{"formula": "SrGa2O4", "sg": "Ama2", "xc": "r2SCAN meta-GGA", "remark": "signs depend on the cell's orientation", "frequency-doubling coefficient d33 [pm/V]": 1.47, "frequency-doubling coefficient d32 [pm/V]": -1.10, "frequency-doubling coefficient d31 [pm/V]": -0.55}
{"formula": "half-Heusler TmNiSb", "xc": "r2SCAN meta-GGA", "remark": "signs depend on the cell's orientation", "frequency-doubling coefficient d14 [pm/V]": -202}
{"formula": "ordered Ge0.1875Si0.8125", "sg": "P1, No. 1", "xc": "r2SCAN meta-GGA", "remark": "signs depend on the cell's orientation", "frequency-doubling coefficient d33 [pm/V]": -0.51, "frequency-doubling coefficient d22 [pm/V]": -0.48, "frequency-doubling coefficient d16 [pm/V]": -0.24, "frequency-doubling coefficient d31 [pm/V]": -0.10, "frequency-doubling coefficient d23 [pm/V]": -0.09, "frequency-doubling coefficient d14 [pm/V]": -0.08}
{"formula": "TiP2S6", "sg": "Fdd2, No. 43", "xc": "r2SCAN meta-GGA", "remark": "signs depend on the cell's orientation", "frequency-doubling coefficient d33 [pm/V]": 47.5, "frequency-doubling coefficient d32 [pm/V]": -41.5, "frequency-doubling coefficient d31 [pm/V]": -6.68}
{"formula": "InTaO4", "sg": "Pnc2, No. 30", "xc": "r2SCAN meta-GGA", "remark": "signs depend on the cell's orientation", "frequency-doubling coefficient d33 [pm/V]": -2.33, "frequency-doubling coefficient d32 [pm/V]": -1.84, "frequency-doubling coefficient d31 [pm/V]": -1.61}
{"formula": "ZnHf(SO4)3", "sg": "R3c, No. 161", "xc": "r2SCAN meta-GGA", "remark": "signs depend on the cell's orientation", "frequency-doubling coefficient d33 [pm/V]": -0.91, "frequency-doubling coefficient d22 [pm/V]": 0.76, "frequency-doubling coefficient d31 [pm/V]": 0.61}
{"formula": "Zn2AuGaTe4", "sg": "I-42m, No. 121", "xc": "r2SCAN meta-GGA", "remark": "signs depend on the cell's orientation", "frequency-doubling coefficient d14 [pm/V]": 143}
{"formula": "CsMgPO4·6H2O", "sg": "F-43m", "xc": "r2SCAN meta-GGA", "remark": "signs depend on the cell's orientation", "frequency-doubling coefficient d14 [pm/V]": 0.99}